With r²SCAN+rVV10//rev-vdW-DF2, we obtain for the reaction SiH3N(CH3)2* → SiH2N(CH3)2* + H* on Si-terminated MnP-type RhSi(011) (axes b < a < c) precovered with 3.8 CH2CHCH2 per nm² (supercell area of 1.58 nm²) (remark: the same calculation in rev-vdW-DF2 missed its lab check on clean surfaces' barriers; the layer rearranges into a higher form than its reference, and a lower one may exist; an adsorbed state may be short-lived; it may split as it lands; the layer has a lower arrangement that the search missed) an activation energy from the adsorbed reactant of 0.01 eV.
With r²SCAN+rVV10, we obtain for a single Ta adatom on Nb(110) a nearest-neighbor Nb distance at the lowest-energy site of 2.53 Å, a zad − z_top(clean) at the lowest-energy site of 1.76 Å, a net Bader charge at the lowest-energy adsorption site of -0.24 e and a size of the adatom's Hirshfeld spin moment at its lowest-energy binding site of 0.73 Bohr magnetons.
Calculations on an N atom (in a molecule with no bond to the surface; bonded to 2 H and C; accepting an H bond from N, donating 2 H bonds to N) of intact adsorbed (3-aminopropyl)triethoxysilane on β-Si3N4(0001) with 6.0 NH2 and 6.0 NH per nm² (coverage 0.67 per nm²) with r²SCAN ΔSCF on r²SCAN+rVV10 geometries (remark: its lab check passed, but had no case like this) yield a N 1s BE (vs. E_vac of the adsorbate-free surface, one-point calibration to experiment) of 402.53 eV, a N 1s chemical shift referenced to the substrate's own N 1s line of 2.11 eV, a N 1s CLS in the initial-state approximation, relative to the substrate peak of 1.10 eV and a final-state (screening) contribution to the N 1s binding energy shift from the substrate line of 1.01 eV.
Calculations on an O atom (bonded to 2 Ga and 1 Zn; 2.93 Å from the defect) at interstitial H (charge -1; as H on metal; nearest metals Zn at 1.7 Å, Ga at 1.7 Å, Zn at 2.5 Å, Ga at 2.9 Å and Ga at 3.1 Å) in Ga-Zn-O in the amorphous phase (Ga:Zn at. ratio 5:1) with HSE06 on r²SCAN geometries (remark: such values missed their lab check; a learned potential made the glass; usually not the lowest form at this charge) yield a C_Q (e²qQ/h) of ¹⁷O of 5.41 MHz.
With HSE06, we obtain for Te on O's site in α-Al2O3 (R-3c) (net spin 0 μB at charge 0 and 1 μB at charge -1) (remark: one charge is never the lowest (negative U)) a mass-weighted structural difference ΔQ = (Σ mi ΔR_i²)^½ between charge states 0 and -1 of 6.90 amu^½ Å and a largest atomic displacement between the 0 and -1 charge states of 0.83 Å.
Calculations on a C atom (bonded to H, O and 2 C) of intact adsorbed iPrOH on fluorinated ZnO(10-10) surface of wurtzite, 11.9 F per nm² (surface coverage 0.75 nm⁻²) with r²SCAN+rVV10 (remark: the surface is metastable, as it has a lower form; a bond of the surface opens) yield a C–H bond length of 1.09 Å, a C–O bond length of 1.47 Å, a bond length d(C-C) of 1.51 Å and a vertical position with respect to the top non-H surface atom prior to adsorption of 2.3 Å.
Calculations on an O atom (bonded to 2 Ga and 2 Zn; 3.75 Å from the defect) at interstitial H (charge -1; as a hydroxyl; nearest metals Zn at 2.2 Å, Zn at 2.4 Å, Ga at 2.5 Å, Ga at 3.0 Å and Ga at 3.0 Å) in amorphous Ga-Zn oxide (Ga:Zn = 1:1) with HSE06 on r²SCAN geometries (remark: such values missed their lab check; a learned potential made the glass; metals trap two of the electrons; includes a lasting rearrangement of the glass; the sign means little, as η is near 1) yield a C_Q (e²qQ/h) of ¹⁷O of 2.00 MHz.
With r²SCAN, we obtain for a cadmium atom occupying a magnesium lattice site (Cd_Mg) in cubic MgO (Fm-3m) (charge state 0) (remark: such values missed their lab check, which had only other elements; the frozen core may make Mg's shifts 10 to 20% too large) a ΔEB(Mg 2p) relative to the perfect crystal (initial state, mean of 9 atoms 3.0 Å from the defect centre) of 0.09 eV and a ΔEB(Mg 2p) relative to the perfect crystal (initial state, mean of 6 atoms 4.2 Å from the defect centre) of -0.14 eV.
Calculations on one impact of a neutral 15 eV Ar atom on Cl/Cu(111) with 9.1 Cl per nm² added to the bare surface (normally incident, offset 0.1 Å from the centre of the widest interatomic gap at the top, straight-line path 0.09 Å from one Cu 0.5 Å below the top and 1.39 Å from a second Cu 2.5 Å below the top, Ts = 0 K, depth positive into the host from its highest atom, negative above) with r²SCAN molecular dynamics (remark: one trajectory, not a mean) yield a ΔE_pot(t = 79.6 fs) of 6.72 eV, a ΔE_pot(t = 98.3 fs) of 6.15 eV, a ΔE_pot(t = 116.6 fs) of 7.12 eV, a ΔE_pot(t = 134.8 fs) of 7.90 eV and a ΔE_pot(t = 175 fs) of 6.14 eV.
With r²SCAN, we obtain for an H atom (neighbours In at 1.88 Å (which has 5 O), Ga at 2.08 Å (3 O), In at 2.32 Å (3 O); nearest O at 2.72 and 2.74 Å) at an O vacancy holding one H (charge 0; as H on metal; the missing O was bonded to 2 In and 1 Ga; nearest metals In at 2.0 Å, In at 2.1 Å, Ga at 2.2 Å, Ga at 3.4 Å and In at 3.5 Å) in InGaZnO4 quenched into the amorphous state at 270 K ps⁻¹ (remark: a learned potential made the glass; the structure isn't a minimum in HSE06; this form is never the stable one in HSE06) a s-channel spin population in the atom's projector augmented-wave sphere of 0.047 electrons.
With PBE0-D3(BJ) on r²SCAN+rVV10 geometries, we obtain for the reaction Ti-O + NH3 → Ti-NH2 + H-O of one molecule with one Ti-O bond in a-SrTiO3 (local environment of one typical 1.83 Å bond: 5 O around the attacked Ti, 2 Ti and 2 Sr around the departing O, with angles of 90°, 94° and 129° to the bond at the latter) (remark: barely checked against measurements; a learned potential made the glass; other bonds change too; probably about 0.2 eV too low, to judge by coupled cluster on molecules; the search is unsure in glasses with a metal; includes the molecule's move from another atom, where it may react more easily; the attacked bond doesn't fully break) an activation barrier ΔE‡ referenced to the molecule's most stable precursor state at the bond of 1.13 eV.
With PBEsol on HSE06 geometries, we obtain for a Si dangling bond (backed by two Si and one Ge) (charge 0; spin moment 1 μB; 0.7 Å into the Si0.75Ge0.25 from the interface; nearest its centre are Si at 0.0 Å, Si at 2.3 Å and Si at 2.3 Å) in a stack of nitrided SiO2/Si0.75Ge0.25(110) (strained to Si) (remark: atoms' shifts narrowly missed their lab check; one small model of the interface) a defect-induced initial-state ΔEB(Si 2p) for one atom at a distance of 4.3 Å from the defect center of -0.01 eV.
With HSE06, we obtain for interstitial H in InAlP2 (P-4m2) (remark: a lower state may be missing) a (-/+) CTL above the VBM of 1.26 eV and a (-/+) CTL below the CBM of 1.01 eV.
With r²SCAN ΔSCF, we obtain for interstitial Rh in wurtzite GaN (P63mc) (charge +3, atom: Rh with 6 N at 2.15 to 2.21 Å and 6 Ga at 2.32 to 2.76 Å, part of the defect) (remark: such values missed their lab check, which had only other elements) an initial-state contribution to the Rh 3d core-level shift relative to interstitial Rh in charge state -1 of 5.51 eV.
Calculations on an iron atom occupying a hafnium lattice site (Fe_Hf) in tetragonal HfSiO4 (I41/amd) (charge +1, spin 7/2, about C1 symmetry, nucleus: Si with 4 O at 1.60 to 1.66 Å, 3.32 Å from the atom with the most spin) with DD-PBE0 on HSE06 geometries (remark: the isotropic part lacks core polarization) yield a ²⁹Si isotropic hyperfine coupling constant of 5.66 MHz and a ²⁹Si anisotropic HFCC A_aniso (A∥ = A_iso + 2A_aniso) of -0.32 MHz.
With LAK on r²SCAN geometries, we obtain for an O atom (bonded to 3 Ga; 2.46 Å from the defect) at an O vacancy holding two H (charge 0; as two H on metals; the missing O was bonded to 3 Ga; nearest metals Ga at 2.0 Å, Ga at 2.1 Å, Ga at 2.5 Å, Ga at 3.4 Å and In at 3.5 Å) in In-Ga-O in the amorphous phase (In:Ga at. ratio 1:5) (remark: such values missed their lab check; a learned potential made the glass) a C_Q (e²qQ/h) of ¹⁷O of 4.62 MHz.